Computed values

Calculations on Cu3V2F12·12H2O (P-1) with r2SCAN+U shifted to the HSE06 gap yield a principal refractive index at 589 nm (axis inclined 26° to c) of 1.49, a principal refractive index at 589 nm (24° from a) of 1.50 and a refractive index at 589 nm for light polarized at 12° to b of 1.52. With r2SCAN+rVV10 shifted to the HSE06 gap, we obtain for NaLiCeBr6 (P-31c) a RI at 589 nm (polarization ⊥ c) of 2.11 and a refractive index along the c axis at 589 nm of 2.07. With r2SCAN+rVV10 shifted to the HSE06 gap, we obtain for CuS2Cl (P2_1/c, #14) a refractive index n for 589 nm light polarised normal to (001) of 2.59, a refractive index at 589 nm for light polarized along b of 3.49 and a n_a(589 nm) of 4.61. With r2SCAN+rVV10 shifted to the HSE06 gap, we obtain for SiC2N6H12F6 (C2/m) a refractive index n for 589 nm light polarised normal to (001) of 1.39, a n_a(589 nm) of 1.54 and a refractive index at 589 nm for light polarized along b of 1.55. Calculations on Ca2V2O9 (C2/c, #15) with r2SCAN shifted to the HSE06 gap yield a refractive index at 589 nm for light polarized along b of 1.81, a principal refractive index at 589 nm (11° from a) of 1.85 and a principal refractive index at 589 nm (axis inclined 36° to c) of 1.90. Calculations on Zn2MgCaO4 (I-42m, #121) with r2SCAN shifted to the HSE06 gap yield a RI at 589 nm (polarization ⊥ c) of 1.87 and a refractive index along the c axis at 589 nm of 1.85. Calculations on MgCuP4O12 (C2/c, #15) with r2SCAN shifted to the HSE06 gap yield a principal refractive index at 589 nm (56° from a) of 1.58, a refractive index at 589 nm for light polarized along b of 1.58 and a principal refractive index at 589 nm (axis inclined 27° to c) of 1.61. With r2SCAN+rVV10 shifted to the HSE06 gap, we obtain for C27H18Br2 (C2, #5) a refractive index n for 589 nm light polarised nearly normal to the b–c plane of 1.76, a refractive index at 589 nm for light polarized along b of 1.94 and a principal refractive index at 589 nm (axis inclined 6° to c) of 1.95.